DFT results

| Crystal | Symmetry | Case | Theory | EA [eV] |
|---|---|---|---|---|
| Ge1 I3 In1 | Cmcm | (110) surface, t_film = 8.3 Å | DFT-PBEsol | 3.70 |
| Cd2 Mg1 S2 Se1 | Imm2 | (100) surface, t_film = 6.2 Å | DFT-PBEsol | 3.95 |
| Ag2 F8 Pd1 Sn1 | P-1 | (110) surface, t_film = 3.7 Å | DFT-HSE06 | 4.56 |
| Li1 Lu1 Te2 | R-3m | (11-20) surface, t_film = 6.3 Å | mBEEF | 3.72 |